Calculated properties

When the reaction Ru(tmm)(CO)3 → C7H5O3Ru* + H* (by C-H scission; Ru(tmm)(CO)3 = tricarbonyl(trimethylenemethane)ruthenium) at a full inhibitor layer of benzaldehyde (bound by benzaldehyde → C7H5O* + ½ H2; 2.5 per nm²), less one molecule per cell, on pristine Ru(0001) (1.57 nm² cell) is calculated with rev-vdW-DF2//r2SCAN+rVV10 (remark: not checked against measurements), the transition-state energy relative to the separated reactants is -0.04 eV, the activation energy from the adsorbed state is 0.61 eV, the change in transition-state energy on inhibition, inhibited minus uninhibited, most favourable site on each surface is 3.00 eV and the reaction energy from the separated reactants to the adsorbed products is -0.42 eV.

When the reaction O-H* + Ru(cymene)(chd) → O-Ru(cymene)(chd·H)* (Ru(cymene)(chd) = (1,3-cyclohexadiene)(p-cymene)ruthenium) at a full inhibitor layer of acetic acid (bound by AcOH + OH* → C2H3O2* + H2O; 3.4 per nm²), less one molecule per cell, on amorphous SiO₂ with 4.1 OH per 100 Å² of surface (1.45 nm² cell) is calculated with ωB97M-V//r2SCAN+rVV10 (remark: not checked against measurements; an unconfirmed saddle; one patch of a glass that a learned potential made; the slab has a lower form), the transition-state energy relative to the separated reactants is -0.24 eV, the activation energy from the adsorbed state is 0.79 eV and the change in transition-state energy on inhibition, inhibited minus uninhibited, most favourable site on each surface is 0.51 eV.